Simulation summary

compound & theory & remark & activation enthalpy at 298 K relative to the separated reactants on the singlet surface [kJ/mol] \\
\hline
reaction of WOF4 with HCl to form WOClF3 and HF in the gas phase & CCSD(T)//ωB97X-D3(BJ) & the same calculation in ωB97M-V missed its lab check on activation energies; its basis overbinds saddles with such heavy atoms, so the barrier is probably too low & 45.3 \\